Simulation summary

compound; symmetry; system; method; remark; ΔE_sub [eV]
Hg2Ge2P3As; C2; S substituting for P (site 2 of 2), 1 in 12; PBEsol+D3; doubtful: it includes the strain energy of another functional's geometry; -0.01
Mn₃CoAl₄; P4/mmm, No. 123; Al-site Cd (12-fold site), substituted fraction x = 1/16; r2SCAN; -; 1.33
Ta₃Sn; Pm3̄n, No. 223; Ta-site Pb, substituted fraction x = 1/24; r2SCAN+SOC; doubtful: it includes the strain energy of another functional's geometry; 1.69
Heusler NbNi₂Ga; Fm3̄m, No. 225; Nb-site Ta, substituted fraction x = 1/8; r2SCAN; -; 0.00